Q: What does r2SCAN+rVV10 give for an unsupported (100) nanosheet comprising 6 cationic layers of antipolar Pbca-HfO2 (indexed on a 10.0 × 5.2 × 5.0 Å cell, with 1 × (O added as a peroxide) on each face per 26 Å² cell) (remark: not checked against measurements)?
A: The mean bond length of peroxide O bound to 2 cations (at the surface) is 2.21 Å and the mean Bader charge of peroxide O bound to 2 cations (at the surface) is -0.69 e.

Task: estimate the r2SCAN+rVV10 result for a free-standing (001) film of 6 cation layers cut from monoclinic (P21/c) Hf0.5Zr0.5O2 (Hf and Zr in alternate planes, with 2 × (O added as a peroxide) on each face per 27 Å² cell) (remark: not checked against measurements).
Answer: mean bond length of peroxide O bound to 2 cations (at the face with the higher vacuum level) 2.14 Å and mean Bader charge of peroxide O bound to 2 cations (at the face with the higher vacuum level) -0.69 e